At the HSE06+SOC level, holes in CsSbS2 (space group P21/c) shows a thermoelectric power (TEP) at 300 K with doping of 1e+18 per cubic centimetre of 720 μV/K, a thermoelectric power (TEP) at 300 K with doping of 1e+19 per cubic centimetre of 521 μV/K, a thermoelectric power (TEP) at 300 K with doping of 1e+20 per cubic centimetre of 325 μV/K and a thermoelectric power (TEP) at 300 K with doping of 1e+21 per cubic centimetre of 134 μV/K.